Computed values

WSiC2 in Pm, no. 6, uniaxial [010] strain of +1.5%, laterally clamped
functional: PW91
DOS within ~0.4 eV of E_F: 0.359 states/eV per atom

Ti2HfO5 in Cm
functional: GGA-PBEsol
DOS within ~0.4 eV of E_F: 0.344 states/eV per atom

Mo5WN6 in C2/m, no. 12
functional: GGA-PBEsol
DOS within ~0.4 eV of E_F: 0.462 states/eV per atom
G_H: 244.2 GPa
Hill-averaged Young's modulus: 605.4 GPa

WAsBr in P-3m1
functional: PBE+D3(BJ)
DOS within ~0.4 eV of E_F: 0.206 states/eV per atom
ΔE relative to the P63mc configuration: 16.89 meV atom⁻¹

IrNi3Si8 in P4/mmm
functional: GGA-PBEsol
DOS within ~0.4 eV of E_F: 0.216 states/eV per atom

Al2CoLa3O9 in P4/mmm, no. 123
functional: GGA-PBEsol
remark: doubtful
DOS within ~0.4 eV of E_F: 0.182 states/eV per atom
electron spin polarization in an energy window around E_F: -63.23 %
largest local spin magnetic moment μ_spin: 1.007 μ_B

Co6TiGe6 in P6/mmm, no. 191, under biaxial strain of -3.6% in the (11-20) plane, other dimensions fixed
functional: GGA-PBEsol
DOS within ~0.4 eV of E_F: 0.682 states/eV per atom
mean in-plane stress σ_∥ (positive = tensile): -22.45 GPa

TaWMo2S8 in Pmm2
functional: PBE+D3(BJ)
DOS within ~0.4 eV of E_F: 0.217 states/eV per atom

Ni4Pd4CoFe3 in Pmm2, no. 25, +1.6% biaxial strain parallel to (001)
functional: r2SCAN meta-GGA
DOS within ~0.4 eV of E_F: 0.616 states/eV per atom
electron spin polarization in an energy window around E_F: -57.38 %
largest local spin magnetic moment μ_spin: 3.435 μ_B
ΔE vs. the undeformed cell: 4.735 meV atom⁻¹
mean in-plane stress σ_∥ (positive = tensile): 3.542 GPa

TiZrGe in Cmcm
functional: r2SCAN meta-GGA
DOS within ~0.4 eV of E_F: 1.104 states/eV per atom
G_H: 68.74 GPa
Hill-averaged Young's modulus: 175.2 GPa
ω_max(Γ) of the simulation cell: 295.9 cm⁻¹
isotropic Poisson ratio (VRH): 0.274
isotropic aggregate V_P: 5.892 km/s

HfTi7Si8 in Cm, -1.6% uniaxial strain along [010]
functional: r2SCAN meta-GGA
DOS within ~0.4 eV of E_F: 0.364 states/eV per atom
ΔE vs. the undeformed cell: 2.943 meV atom⁻¹
σ (uniaxial, tension positive): -3.611 GPa

TiTa2NbAl12 in Pmmm, +6.75% shear strain between [010] and [001]
functional: DFT-LDA
DOS within ~0.4 eV of E_F: 0.256 states/eV per atom

Co6HfGe6 in P6/mmm, no. 191, uniaxial [11-20] strain of +2%, laterally clamped
functional: GGA-PBE
DOS within ~0.4 eV of E_F: 0.701 states/eV per atom

Al5Cu in P-3m1, no. 164
functional: r2SCAN meta-GGA
DOS within ~0.4 eV of E_F: 0.339 states/eV per atom

TaNbP2 in P-6
functional: r2SCAN meta-GGA
DOS within ~0.4 eV of E_F: 0.356 states/eV per atom

Hf3Ti4N7 in R-3m, at 4 GPa
functional: AM05
DOS within ~0.4 eV of E_F: 0.366 states/eV per atom

Ge4S5Se3 in P3m1, no. 156, applied [1-100]–[0001] shear of +3.6%
functional: PBE+D3(BJ)
DOS within ~0.4 eV of E_F: 0.185 states/eV per atom
ΔE vs. the undeformed cell: 0.858 meV atom⁻¹
shearing stress: 0.360 GPa

Ta2NbN3 in Pmc21, +1.5% biaxial strain in the (100) plane, other dimensions held
functional: GGA-PBE
DOS within ~0.4 eV of E_F: 0.129 states/eV per atom
ΔE vs. the undeformed cell: 10.94 meV atom⁻¹
mean in-plane stress σ_∥ (positive = tensile): 10.07 GPa

Mo2ZrHfO8 in C222, no. 21
functional: AM05
DOS within ~0.4 eV of E_F: 0.379 states/eV per atom
electron spin polarization in an energy window around E_F: 66.59 %
largest local spin magnetic moment μ_spin: 1.374 μ_B

Sn2Si4C3Ge3 in P3m1, no. 156, +3.6% biaxial strain parallel to (0001)
functional: DFT-LDA
DOS within ~0.4 eV of E_F: 0.175 states/eV per atom

Fe15Co in Pm-3m
functional: GGA-PBEsol
DOS within ~0.4 eV of E_F: 0.841 states/eV per atom
electron spin polarization in an energy window around E_F: 26.30 %
largest local spin magnetic moment μ_spin: 2.330 μ_B

C14 Laves phase Fe2Nb in P6_3/mmc, no. 194, +2% biaxial strain parallel to (0001)
functional: WC
DOS within ~0.4 eV of E_F: 1.412 states/eV per atom
electron spin polarization in an energy window around E_F: -5.45 %
largest local spin magnetic moment μ_spin: 1.394 μ_B

Al8CoLu2 in P4/mmm, no. 123, pressurized to 12 GPa
functional: GGA-PBE
DOS within ~0.4 eV of E_F: 0.286 states/eV per atom

VTa3Se10 in Cm, no. 8
functional: r²SCAN+rVV10
DOS within ~0.4 eV of E_F: 0.456 states/eV per atom

MnFe2Ni9 in P4/mmm, +0.8% biaxial strain in the (001) plane
functional: GGA-PBEsol
DOS within ~0.4 eV of E_F: 0.806 states/eV per atom
electron spin polarization in an energy window around E_F: -36.10 %
largest local spin magnetic moment μ_spin: 3.145 μ_B
ΔE vs. the undeformed cell: 0.950 meV atom⁻¹
mean in-plane stress σ_∥ (positive = tensile): 2.102 GPa

Al9NbTa2 in Fmmm, no. 69, -0.8% [001] uniaxial strain
functional: GGA-PBEsol
DOS within ~0.4 eV of E_F: 0.181 states/eV per atom
ΔE vs. the undeformed cell: 0.977 meV atom⁻¹
σ (uniaxial, tension positive): -2.519 GPa

ReWS4 in P2_1/m, no. 11, pressurized to 6 GPa
functional: DFT-LDA
DOS within ~0.4 eV of E_F: 0.284 states/eV per atom

hcp Si in P63/mmc
functional: optB88-vdW
DOS within ~0.4 eV of E_F: 0.434 states/eV per atom
E − E(Pm-3m): 257.4 meV atom⁻¹

Mo3SnSeTe7 in P3m1, no. 156
functional: MS2
DOS within ~0.4 eV of E_F: 0.260 states/eV per atom

Nb2ZrHfO8 in P-4m2, no. 115, under biaxial strain of +3% in the (001) plane, other dimensions fixed
functional: r2SCAN meta-GGA
remark: doubtful
DOS within ~0.4 eV of E_F: 0.494 states/eV per atom

Al5V in R-3c, no. 167, +1% biaxial strain parallel to (0001)
functional: GGA-PBEsol
DOS within ~0.4 eV of E_F: 0.383 states/eV per atom

Al7NiPt2Ru4 in P4mm, no. 99, -1.2% [110] uniaxial strain
functional: GGA-PBEsol
DOS within ~0.4 eV of E_F: 0.448 states/eV per atom
ΔE vs. the undeformed cell: 1.812 meV atom⁻¹
σ (uniaxial, tension positive): -3.638 GPa